First-principles data

[r2SCAN with HSE06 band edges] GaNbO4 (#12), fluorine substituting for oxygen, site 4i at 0.14 0 0.02 (remark: further charges may be stable): transition level below conduction band (+1/0) = 0.88 eV
[r2SCAN with HSE06 band edges] NbO(AsO4) (P4/n), F on O's site, site 2c at 0.25 0.25 0.73 (remark: further charges may be stable): transition level below conduction band (+1/0) = 0.74 eV
[r2SCAN with HSE06 band edges] Y3AlO6 (#36), native yttrium interstitial: transition level below conduction band (0/-1) = 0.73 eV
[DD-RSH-CAM] ZnInGaO4 (#160), titanium substituting for indium (remark: further charges may be stable; this method failed its lab check on such levels): transition level below conduction band (+1/0) = 0.62 eV
[r2SCAN with HSE06 band edges] Ba3W2O9 (#167), vanadium substituting for tungsten (remark: further charges may be stable): transition level below conduction band (-1/-2) = 0.52 eV
[r2SCAN with HSE06 band edges] BaHf(BO3)2 (#167), hafnium on the barium site: transition level below conduction band (-3/-4) = 0.38 eV
[r2SCAN with HSE06 band edges] Sr2V2O7 (#12), tungsten substituting for vanadium: transition level below conduction band (+1/0) = 0.92 eV
[r2SCAN with HSE06 band edges] CNAS (Ca3Al3NbSi2O14), titanium substituting for aluminum: transition level below conduction band (0/-1) = 0.62 eV
[hybrid DFT (HSE06)] pyrochlore La2Hf2O7 (Fd-3m), Nb on Hf's site: transition level below conduction band (-2/-3) = 0.85 eV
[r2SCAN with HSE06 band edges] Bi2MgO4 (#12), fluorine substituting for oxygen, site 4i at 0.38 0 0.55: transition level below conduction band (0/-1) = 0.08 eV
[DD-RSH-CAM] ilmenite-type TiSnO3 (#148), interstitial hydrogen: transition level below conduction band (+1/0) = 0.87 eV, transition level below conduction band (0/-1) = 0.50 eV
[r2SCAN with HSE06 band edges] orthorhombic BaTiO3, interstitial hydrogen (remark: further charges may be stable; By its imaginary polar vibration the perfect crystal would distort at 0 K, and these numbers are for the undistorted form): transition level below conduction band (+1/0) = 0.22 eV
[DD-RSH-CAM] M-type TbTaO4, oxygen vacancy, site 8f at 0.24 0.47 0.21 (remark: 4f levels left out): transition level below conduction band (-1/-2) = 0.62 eV
[r2SCAN with HSE06 band edges] La2SiO5 (C2/c), Zr on La's site, site 8f at 0.15 0.12 0.83: transition level below conduction band (0/-1) = 0.55 eV
[r2SCAN with HSE06 band edges] B6As (R-3m), As vacancy (remark: further charges may be stable): transition level below conduction band (0/-1) = 0.85 eV, transition level below conduction band (-1/-2) = 0.33 eV
[r2SCAN with HSE06 band edges] ZnRh2O4 (#227), vanadium substituting for rhodium: transition level below conduction band (0/-1) = 0.13 eV
[r2SCAN with HSE06 band edges] Ba2LaTaO6 (P21/c), Y on Ba's site (remark: further charges may be stable): transition level below conduction band (+1/0) = 0.37 eV
[DD-RSH-CAM] InAl3Sb4 (#215), antimony on the indium site (remark: further charges may be stable): transition level below conduction band (+1/0) = 0.59 eV
[r2SCAN with HSE06 band edges] Ca2BiGaO6 (#14), bismuth on the gallium site (remark: further charges may be stable): transition level below conduction band (+2/+1) = 0.26 eV
[hybrid DFT (HSE06)] Bi3SbTe6 (#166), fluorine substituting for tellurium, site 3a at 0 0 0 (remark: further charges may be stable): transition level below conduction band (+1/-1) = 0.06 eV
[r2SCAN with HSE06 band edges] cristobalite-type BPO4, interstitial copper (remark: further charges may be stable): transition level below conduction band (+1/-1) = 3.03 eV
[r2SCAN with HSE06 band edges] Li2CN2 (#139), vanadium substituting for lithium: transition level below conduction band (-1/-2) = 0.08 eV
[r2SCAN with HSE06 band edges] HgCdO2 (R-3m), interstitial Hg (remark: further charges may be stable): transition level below conduction band (+2/0) = 0.60 eV
[hybrid DFT (HSE06)] reidite (ZrSiO4), niobium substituting for zirconium: transition level below conduction band (0/-1) = 0.99 eV
[r2SCAN with HSE06 band edges] ZnV2O6 (Pbcn), Mo on V's site (remark: further charges may be stable): transition level below conduction band (+1/0) = 0.66 eV
[DD-RSH-CAM] stannite Cu2HgSiTe4 (#121), copper on the mercury site: transition level below conduction band (0/-1) = 1.09 eV
[r2SCAN with HSE06 band edges] orthorhombic LaScO3 (Pnma), Zr on La's site: transition level below conduction band (0/-1) = 0.52 eV
[r2SCAN with HSE06 band edges] MgZn2N2 (#164), iron substituting for magnesium (remark: further charges may be stable): transition level below conduction band (+1/0) = 0.20 eV
[r2SCAN with HSE06 band edges] monoclinic AlNbO4, silicon substituting for aluminum (remark: further charges may be stable): transition level below conduction band (+1/0) = 0.61 eV
[DD-RSH-CAM] Ba3Al2F12 (#58), titanium substituting for aluminum: transition level below conduction band (0/-1) = 3.41 eV
[r2SCAN with HSE06 band edges] Ag2PO3F (#15), native silver interstitial (remark: further charges may be stable): transition level below conduction band (+1/-1) = 0.56 eV
[DD-RSH-CAM] Ti2Pd2AlSb (#122), nitrogen substituting for antimony: transition level below conduction band (0/-1) = 0.21 eV